{"compound": "alumina", "space_group": "R3m", "method": "PW91", "hole effective mass (harmonic mean over directions) [m_e]": 0.774}
{"compound": "Lu2YSc3O9", "space_group": "P3m1", "system": "+3% biaxial strain in the (0001) plane", "method": "r2SCAN", "hole effective mass (harmonic mean over directions) [m_e]": 1.040, "half-trace of the in-plane stress tensor (compression negative) [GPa]": 8.229}